Task: estimate the rSCAN result for Rb2SBr4 [I4/mmm] (+3% shear strain between [100] and [001]) (remark: doubtful).
Answer: direction-averaged hole mass m_h (harmonic mean) 7.394 m_0

Task: estimate the r2SCAN+D3(BJ) result for zirconium triselenide [P2₁/m, no. 11].
Answer: computed band gap 0.6 eV
Experiment gives it an optical gap of 1.25 eV (ZrSe3 type).

Task: estimate the DFT (PBEsol) result for ordered Mg₀.₄Cd₀.₆Te [I-4m2, no. 119].
Answer: C33 48.57 GPa, C44 17.91 GPa, Hill-averaged Poisson ratio 0.350, polycrystalline P-wave velocity 3.349 km s⁻¹, polycrystalline transverse sound velocity 1.607 km s⁻¹ and θ_D^el 166.3 K

Q: What does PBEsol0 give for beryllium diphosphide [P2₁/c, no. 14]?
A: The computed band gap is 2.4 eV.

Q: What does optPBE-vdW give for ZrRuFeSn [F-43m, no. 216] (on the lattice of ZrRuFeGe)?
A: The magnetic moment per atom is 0.0 μB/atom.

Q: What does WC give for CuSnZn₂O₄ [Pmm2, no. 25] (remark: doubtful: the smearing may have much effect on the result)?
A: The spin polarization near E_F is -73.76 % and the largest atomic spin magnetic moment is 0.479 μB.

Q: What does mBEEF give for Fe₂WCSn [P4/mmm, no. 123] (+2% biaxial strain in the (001) plane)?
A: The electronic DOS in a window of about ±0.2 eV centered on the Fermi energy is 0.555 states/eV per atom, the spin polarization near E_F is -66.47 % and the largest atomic spin magnetic moment is 2.230 μB.

Q: What does HSE06 hybrid DFT give for Sc₂Se [P-3m1, no. 164]?
A: The computed band gap is 0.0 eV.